Calculated properties

1. β-Si3N4(0001) with 6.0 NH2 and 6.0 NH per nm², N atom (in H7HfIN3Si; bonded to 2 H and Hf; accepting an H bond from N; one of 2 alike) of the adsorbed product of the step Hf-N-H* + SiH2I2 → Hf-N-SiH2I* + HI (earlier: HfCl4 binds at N-H and loses Cl as HCl, then NH3 replaces the grafted group's Cl with NH2, releasing HCl (three times)), coverage 0.67 per nm²: PBEsol ΔSCF on r2SCAN+rVV10 geometries (remark: its lab check passed, but had no case like this; the product may have lower forms) N 1s core ionization energy (relative to the vacuum level of the surface with no adsorbate, calibrated using one experimental peak) 400.87 eV, N 1s binding energy shift relative to the substrate peak 0.32 eV
2. surface-hydroxylated m-HfO₂(1̄11) (2.3 OH_t and 2.3 OH_br per nm²), N atom (bonded to 2 H and N, and to Hf of the surface; donating an H bond to O) of intact adsorbed N2H4, coverage 0.76 per nm²: HSE06 ΔSCF on r2SCAN+rVV10 geometries (remark: its lab check passed, but had no case like this) N 1s core ionization energy (relative to the vacuum level of the surface with no adsorbate, calibrated using one experimental peak) 405.70 eV